Al3InP4 (space group P-43m) | DFT-PBE | enthalpy of mixing ΔH_mix from the F-43m end members InP and AlP: 13.63 meV/atom